First-principles data

Q: What does DFT (r2SCAN) give for a Zn atom (bonded to 5 O at 1.98 to 2.16 Å) in a-InGaZnO (In:Ga:Zn = 1:1:4) (melt-quench model no. 5, without defects) (remark: such values missed their lab check; a learned potential made the glass)?
A: The ⁶⁷Zn quadrupolar coupling constant C_Q is -11.9 MHz and the η (EFG) is 0.68.

Q: What does r2SCAN+rVV10 give for Y/V co-doped orthorhombic Pbcn HfO₂ with 6.25% Y and 6.25% V on the cation sites (fully relaxed Hf₂₈Y₂V₂O₆₄ supercell, one special quasi-random structure) (remark: not checked against measurements)?
A: The E − E_Pca2_1 is 35.9 meV per formula unit.